[r2SCAN+rVV10] free-standing wurtzite (P6_3mc) GaN(0001) slab with 3 cation layers, bare, faces named by its polarization as cut (remark: not checked against measurements; the film left that phase as it relaxed, and what it became depends on the search): excess normal force per unit width per face along the 3.19 Å cell edge (positive in tension) = -5.81 N/m, excess stress per surface transverse to the 3.19 Å cell edge (positive values tensile) = -5.81 N/m, magnitude of the excess shear force per unit length per face along the 3.19 Å cell edge = 0.01 N/m